the learned potential PET-MAD, at its own relaxed structure and not DFT's gives orthorhombic Ta3Ga7O4 (Cmmm) a volume after relaxation with a machine learning potential of 16.73 A^3/atom, a ML-potential energy of formation for structures optimised with the same potential of -1.165 eV atom⁻¹ and a MLIP energy above competing phases (MLIP-relaxed structures) of 167 meV/atom.
r²SCAN predicts that tetragonal BaV2As2 (I4/mmm) has a max. atomic moment of 1.55 μB, a net magnetization of 0.00 T, an absolute DOS spin polarization at EF of 0.00 % and an energy advantage of parallel spin alignment over the best alternative arrangement of -112.3 meV per magnetic atom.
r²SCAN+rVV10 predicts that a (11-20)-oriented surface of trigonal Be4As2S (P3m1) has a surface energy per unit area of 0.69 J/m2.
r²SCAN gives Sc2Cr3O6(O2)3 (P1) a volume of 10.3 A^3/atom.
r²SCAN+U gives ilmenite CoMnO3 a bulk modulus B of 194 GPa.
r²SCAN gives tetragonal HfFe4As2 (P4_2/mnm) a volume of 13.9 A^3/atom.
r²SCAN gives monoclinic BaLa3As3S (P2/m) a heat of formation of -1.97 eV atom⁻¹.
r²SCAN gives monoclinic Nb7Ge3 (P2_1/m) a magnetic moment per atom of 0.00 μB per atom.